Computed values

Q: What does rev-vdW-DF2//r2SCAN+rVV10 give for the reaction Ru(tmm)(CO)3 → Ru(tmm)(CO)2* + CO* (Ru(tmm)(CO)3 = tricarbonyl(trimethylenemethane)ruthenium) on (2×1) oxygen-covered W(110) surface (½ ML in threefold sites) (1.13 nm² periodic slab model) (remark: r2SCAN+rVV10 missed its lab check on barriers; a lower path may exist; the saddle may be that of another motion)?
A: The saddle-point energy relative to the isolated reactants is -0.57 eV.

Q: What does transition-state theory on optB88-vdW//r2SCAN+rVV10 give for HfCl4 adsorbed on a full inhibitor layer of ethanol (bound by EtOH + OH* → C2H5O* + H2O; 3.4 per nm²), less one molecule per cell, on amorphous MoO₃ with an OH density of 4.1 nm⁻², as a model of native Mo oxide (1.46 nm² periodic slab model) (remark: not checked against measurements; one patch of a glass that a learned potential made; with estimated vibrations)?
A: The molecular desorption activation energy from the local Arrhenius slope at 250 °C is 1.60 eV, the lg(k_des/s⁻¹), molecular desorption, T = 150 °C is -1.3, the lg(k_des/s⁻¹), molecular desorption, T = 250 °C is 2.4 and the lg(k_des/s⁻¹), molecular desorption, T = 350 °C is 4.8.

Q: What does transition-state theory on optB88-vdW//r2SCAN+rVV10 give for the reaction [C2H5S]* + Mo(CO)6 → [C2H5S]Mo(CO)5* + CO at a full inhibitor layer of ethanethiol (bound by EtSH → C2H5S* + ½ H2; 5.0 per nm²), less one molecule per cell, on clean TiN(100) surface (10 Pa gas pressure, 1.78 nm² cell) (remark: not checked against measurements; with estimated vibrations)?
A: The Arrhenius activation energy referenced to the adsorbed state at 250 °C is 1.02 eV, the log10 of the forward rate constant from the adsorbed state (s⁻¹) at 250 °C is 3.2 and the log10 of the reaction probability at 250 °C is -8.3.

Task: estimate the transition-state theory on ωB97M-V//r2SCAN+rVV10 result for tris(methylcyclopentadienyl)yttrium adsorbed on a full inhibitor layer of (dimethylamino)trimethylsilane (bound by SiMe3(NMe2) + H* → SiC3H9* + C2H7N; 2.5 per nm²), less one molecule per cell, on amorphous HfO2 with 6.7 OH per nm² (1.19 nm² cell, gas at 10 Pa) (remark: not checked against measurements; one patch of a glass that a learned potential made; with estimated vibrations).
Answer: base-10 logarithm of the equilibrium fractional coverage of the intact adsorbate at 250 °C, without reactions -2.7

Task: estimate the optB88-vdW//r2SCAN+rVV10 result for the reaction HfCp(NMe2)3 → C11H22HfN3* + H* (by C-H scission; HfCp(NMe2)3 = (cyclopentadienyl)tris(dimethylamido)hafnium) on clean NiAl(110) surface (0.92 nm² periodic slab model) (remark: r2SCAN+rVV10 missed its lab check on barriers; crowded by its periodic images).
Answer: ETS − EIS, with the adsorbed state as initial state (IS) 1.39 eV

Q: What does rev-vdW-DF2//r2SCAN+rVV10 give for the reaction O-[C5H10F3Si]* + Ru(EtCp)2 → O-Ru(EtCp)* + [C5H10F3Si]EtCp (Ru(EtCp)2 = bis(ethylcyclopentadienyl)ruthenium) at a full inhibitor layer of (dimethylamino)dimethyl(3,3,3-trifluoropropyl)silane (bound by SiMe2(C2H4CF3)(NMe2) + H* → SiC5H10F3* + C2H7N; 2.1 per nm²) on amorphous SiO2 with 4.1 OH per nm² (1.45 nm² cell) (remark: not checked against measurements; one patch of a glass that a learned potential made; the slab has a lower form)?
A: The ΔEr for forming the adsorbed products from the non-interacting reactants is 2.50 eV and the reaction energy between isolated reactants and isolated products is 3.61 eV.

Q: What does transition-state theory on rev-vdW-DF2//r2SCAN+rVV10 give for HfCl4 adsorbed on a full inhibitor layer of phenol (bound by phenol → C6H5O* + H*; 1.7 per nm²) on amorphous Si₃N₄ surface with 4.3 NH₂ nm⁻² and 4.3 NH nm⁻² (1.16 nm² periodic slab model) (remark: not checked against measurements; one patch of a glass that a learned potential made; the slab has a lower form; with estimated vibrations)?
A: The molecular desorption activation energy from the local Arrhenius slope at 250 °C is 1.70 eV, the lg(k_des/s⁻¹), molecular desorption, T = 150 °C is -1.4, the lg(k_des/s⁻¹), molecular desorption, T = 250 °C is 2.4 and the lg(k_des/s⁻¹), molecular desorption, T = 350 °C is 5.1.

Task: estimate the r2SCAN+rVV10 result for the reaction [C6H5N]H* + NiCp2 → [C6H5N]Ni(C5H5)* + CpH (NiCp2 = bis(cyclopentadienyl)nickel) at a full inhibitor layer of aniline (bound by aniline → C6H6N* + ½ H2; 1.9 per nm²), less one molecule per cell, on bare Ru(0001) surface (1.57 nm² periodic slab model) (remark: not checked against measurements).
Answer: reaction energy between isolated reactants and isolated products -1.01 eV

Q: What does transition-state theory on optB88-vdW//r2SCAN+rVV10 give for bis(hexafluoroacetylacetonato)copper adsorbed on a full inhibitor layer of aniline (bound by aniline → C6H6N* + ½ H2; 5.4 per nm²), less one molecule per cell, on bare Cu(111) surface (1.48 nm² periodic slab model) (remark: not checked against measurements; crowded by its periodic images; with estimated vibrations)?
A: The molecular desorption activation energy from the local Arrhenius slope at 250 °C is 1.26 eV, the lg(k_des/s⁻¹), molecular desorption, T = 150 °C is 3.8, the lg(k_des/s⁻¹), molecular desorption, T = 250 °C is 6.7 and the lg(k_des/s⁻¹), molecular desorption, T = 350 °C is 8.6.

Task: estimate the RPBE//r2SCAN+rVV10 result for the reaction BuSH → SH* + C4H9* (BuSH = butanethiol) on bare cubic TaN(100), distorted (1.54 nm² cell) (remark: r2SCAN+rVV10 missed its lab check on barriers; a structure isn't fully relaxed; its electronic state is in doubt; the ideal slab's distortion is peculiar to this cell).
Answer: ETS − EIS, with the adsorbed state as initial state (IS) 0.99 eV and saddle-point energy relative to the isolated reactants 0.99 eV

Task: estimate the rev-vdW-DF2//r2SCAN+rVV10 result for the reaction MoO2Cl2 → MoOCl2* + O* at a full inhibitor layer of butanethiol (bound by BuSH → C4H9S* + ½ H2; 5.9 per nm²), less one molecule per cell, on bare Mo(110) surface (1.54 nm² periodic slab model) (remark: not checked against measurements).
Answer: ΔEr for forming the adsorbed products from the non-interacting reactants -3.66 eV

Task: estimate the transition-state theory on ωB97M-V//r2SCAN+rVV10 result for the reaction MoF6 → MoF5* + F* (with one of the surface's O pulled off it and onto the Mo) on OH-terminated amorphous InGaZnO₄ (6.9 OH nm⁻²) (10 Pa gas pressure, 1.16 nm² cell) (remark: r2SCAN+rVV10 missed its lab check on sticking probabilities; a lower, reacted state exists; an approximate top, which may be no true saddle; includes a rearrangement of the surface; one patch of a glass that a learned potential made; other bonds change too; the saddle covers only part of the step; the saddle may be that of another motion; the slab has a lower form; with estimated vibrations).
Answer: log₁₀ of the forward reaction rate per surface site (s⁻¹) at 250 °C, back reaction ignored 4.2

Task: estimate the transition-state theory on optB88-vdW//r2SCAN+rVV10 result for the reaction O-H* + Hf(OtBu)4 → O-Hf(OtBu)3* + tBuOH (Hf(OtBu)4 = tetrakis(tert-butoxo)hafnium) on (0001) face of 4H-SiC with a single OH on every outermost silicon (10 Pa gas pressure, 1.80 nm² cell) (remark: r2SCAN+rVV10 missed its lab check on sticking probabilities; on the hexagonally stacked one of this polytype's two terraces).
Answer: Arrhenius activation energy referenced to the adsorbed state at 250 °C 0.39 eV, log10 of the forward rate constant from the adsorbed state (s⁻¹) at 250 °C 4.6, log10 kr (reverse reaction, kr in s⁻¹) at 250 °C 4.2 and log10 of the reaction probability at 250 °C -5.2

Q: What does optB88-vdW//r2SCAN+rVV10 give for the reaction [C4H10O3P]* + Ru(tmm)(CO)3 → [C4H10O3P]Ru(tmm)(CO)2* + CO (Ru(tmm)(CO)3 = tricarbonyl(trimethylenemethane)ruthenium) at a full inhibitor layer of butylphosphonic acid (bound by BuPO3H2 → PC4H10O3* + ½ H2; 5.4 per nm²), less one molecule per cell, on bare Co(0001) (1.47 nm² cell) (remark: not checked against measurements; an unconfirmed saddle; the top may be a constrained point on the way into the layer)?
A: The saddle-point energy relative to the isolated reactants is 2.94 eV and the ETS − EIS, with the adsorbed state as initial state (IS) is 3.81 eV.

Q: What does transition-state theory on rev-vdW-DF2//r2SCAN+rVV10 give for the reaction Hf(NMe2)4 → Hf(NMe2)3* + NMe2* (Hf(NMe2)4 = tetrakis(dimethylamido)hafnium) at a full inhibitor layer of (dimethylamino)trimethylsilane (bound by SiMe3(NMe2) → SiC5H14N* + H*; 2.7 per nm²) on bare CoSi2(111), ending in a Si-Co-Si trilayer (1.10 nm² cell, gas at 10 Pa) (remark: not checked against measurements; a surface atom is drawn up, over an unknown barrier; from a constrained structure, not a true saddle; with estimated vibrations)?
A: The Arrhenius activation energy referenced to the adsorbed state at 250 °C is 4.42 eV, the log10 of the forward rate constant from the adsorbed state (s⁻¹) at 250 °C is -35.2 and the log10 of the reaction probability at 250 °C is -49.2.

Task: estimate the transition-state theory on ωB97M-V//r2SCAN+rVV10 result for the reaction Si-H* + HfCp(NMe2)3 → Si-Hf(C5H5)(NMe2)2* + HNMe2 (HfCp(NMe2)3 = (cyclopentadienyl)tris(dimethylamido)hafnium) on H/Si₀.₅Ge₀.₅(100)-(2×1) (two H per dimer, one on each atom) (10 Pa gas pressure, 1.22 nm² cell) (remark: r2SCAN+rVV10 missed its lab check on sticking probabilities; one random arrangement of the alloy; with estimated vibrations).
Answer: log10 of the forward rate constant from the adsorbed state (s⁻¹) at 250 °C 5.1

Task: estimate the optB88-vdW//r2SCAN+rVV10 result for the reaction AlMe2(OiPr) → C5H12AlO* + H* (by C-H scission; AlMe2(OiPr) = isopropoxodimethylaluminium) on disordered RuO2 layer on Ru(0001), with 3.8 OH per nm² (a model of ruthenium's native oxide) (1.57 nm² cell) (remark: r2SCAN+rVV10 missed its lab check on barriers; a lower, reacted state exists; its electronic state is in doubt; one patch of a glass that a learned potential made; other bonds change too; the adsorbed molecule has a nearly broken bond; the reference surface relaxed to a lower form).
Answer: ETS − EIS, with the adsorbed state as initial state (IS) 2.01 eV

Task: estimate the optB88-vdW//r2SCAN+rVV10 result for the reaction Mo(NtBu)2(NMe2)* + H2 → MoH(NtBu)2* + HNMe2 on hydroxylated monoclinic ZrO2(-111), with 4.5 bridging OH per nm², carrying the product of O-H* + Mo(NtBu)2(NMe2)2 → O-Mo(NtBu)2(NMe2)* + HNMe2 (1.33 nm² periodic slab model) (remark: not checked against measurements).
Answer: ETS − EIS, with the adsorbed state as initial state (IS) 1.71 eV, saddle-point energy relative to the isolated reactants 1.60 eV, ΔEr for forming the adsorbed products from the non-interacting reactants -0.02 eV, reaction energy between isolated reactants and isolated products 0.94 eV and energy of desorption of the volatile product 0.96 eV

Task: estimate the transition-state theory on optB88-vdW//r2SCAN+rVV10 result for the reaction MoCl5 → MoCl4* + Cl* at a full inhibitor layer of (dimethylamino)trimethylsilane (bound by SiMe3(NMe2) → SiC5H14N* + ½ H2; 0.9 per nm²) on adsorbate-free (010) face of NiSi (Miller indices referred to the Pnma cell with b shortest) (10 Pa gas pressure, 1.13 nm² cell) (remark: not checked against measurements; an unconfirmed saddle; the slab has a lower form; with estimated vibrations).
Answer: Arrhenius activation energy referenced to the adsorbed state at 400 °C 0.29 eV, log10 of the forward rate constant from the adsorbed state (s⁻¹) at 400 °C 11.1 and log₁₀ of the forward reaction rate per surface site (s⁻¹) at 400 °C, back reaction ignored 4.1

Q: What does r2SCAN+rVV10 give for the reaction Ru(C6H6)(chd·H)* + H2 → Ru(chd·H)(H2)* + C6H6 (with the co-reactant's H-H bond parted) on amorphous Al2O3 with 7.2 OH per nm², carrying the product of O-H* + Ru(C6H6)(chd) → O-Ru(C6H6)(chd·H)* (1.11 nm² cell) (remark: one patch of a glass that a learned potential made; the slab has a lower form)?
A: The lower bound on ν_imag of the transition state is 198 cm^-1 and the ΔE_ZPE of the transition state with respect to the isolated reactants is 0.08 eV.